According to PET-OMat-S (machine-learned potential), Cu2ZnSiS2Te2 (space group #5) has a heat of formation of -0.33 eV atom⁻¹.
At the PET-OMat-S (machine-learned potential) level, MgYScPt2 (space group #119) shows a lowest zone-center optical phonon frequency (negative if imaginary) of 65.22 cm⁻¹.
At the HSE06 level, MgSn2S3 (space group #139) shows a V/N of 23.4 Å3/atom.
According to r²SCAN, Ti3Co2Ir3 (space group #189) (-1.2% [0001] uniaxial strain) has a calculated electronic band gap of 0.00 eV.
According to HSE03+SOC, Ba2IrCu (space group #160) (at 0.5 GPa) has a DOS near EF (about ±0.2 eV) of 0.437 states/eV per atom.
At the PBEsol level, BaSr2NiSi2O8 (space group #164) shows a polycrystalline shear modulus in the Voigt-Reuss-Hill approximation of 62.24 GPa, a Young's modulus E in the Hill approximation of 157.9 GPa, an elastic stiffness constant C11 of 190.6 GPa, an elastic stiffness constant C12 of 74.17 GPa, an elastic stiffness constant C13 of 58.51 GPa and an elastic stiffness constant C33 of 266.2 GPa.
At the PBEsol level, GaNbO4 (space group #119) (remark: without LO-TO splitting) shows an ω_max(Γ) of 668 cm⁻¹.
At the r²SCAN level, CuTlTe2 (space group #122) (at the lattice parameters of CuInTe2) shows an average nearest-neighbor distance of 2.628 Å and a ⟨d⟩ from the Tl site to its 4 NNs of 2.878 Å.